Simulation summary

amorphous Y2O3, one H2 molecule, at one cell's bottleneck, in a ring of 5 Y and 5 O atoms, centred 1.3 Å from the nearest atom of the undisturbed glass, closest contact H to O 1.81 Å by r2SCAN+rVV10 (remark: a learned potential made the glass; bonds of the glass change; for the intact gas, which may also react with the glass) → jump distance 4.9 angstrom, net displacement of the most displaced host atom in the barrier-crossing event 0.3 angstrom, single-jump Ea from the less stable side (coarser settings) 1.32 eV, hopping barrier for that one jump from its deeper minimum, using coarser settings 1.55 eV